DFT results

- InAlSb$_2$ in P$\bar{4}$m2, under uniaxial strain of +1% in the [100] direction, other dimensions fixed: PBEsol m$_e$* 0.03 mₑ
- ZrSnO4 in Pnc2, on the lattice of TiSnO4: r2SCAN m$_e$* 0.61 mₑ
- SnSi$_5$C$_6$ in P3m1: PBEsol m$_e$* 0.45 mₑ
- SrCaHf$_2$O$_6$ in I$\bar{4}$2m: r2SCAN+rVV10 m$_e$* 0.79 mₑ
- Li$_2$TaSbO$_6$ in R3: vdW-DF-cx m$_e$* 0.68 mₑ
- ZrSn3S8, sheet, -2.4% biaxial strain in its plane: PBE m$_e$* 0.32 mₑ
- K$_2$S$_3$ (potassium trisulfide) in Cmc2$_1$: PBEsol m$_e$* 0.56 mₑ
- Pb$_3$ZrTi$_2$O$_9$ in Pm: LDA (remark: doubtful) m$_e$* 0.90 mₑ
- InAlS3 in R-3: WC m$_e$* 0.12 mₑ
- ZrGeSi2O8 in P2/m: PBE m$_e$* 0.68 mₑ
- SiGe$_3$C$_4$ in P$\bar{4}$3m: r2SCAN+D3(BJ) m$_e$* 0.36 mₑ
- InCu7O4 in C2/m, +1.2% biaxial strain in the (001) plane: PBE m$_e$* 0.25 mₑ
- MgLiP in Pnma: revPBE m$_e$* 0.31 mₑ
- Sr$_2$AlBiO$_6$ in Fm$\bar{3}$m, under 9 GPa pressure: r2SCAN+D3(BJ) m$_e$* 0.26 mₑ
- Ba2LaNbO6 in C2/m, -2.4% biaxial strain in the (010) plane, other dimensions held: AM05 m$_e$* 0.73 mₑ
- InS (indium monosulfide) in C2/m, under biaxial strain of -0.5% in the (001) plane: PBE+D3(BJ) m$_e$* 0.28 mₑ; vs measured: unstrained InS (orthorhombic, Pnnm): electron mass = 0.4 m_e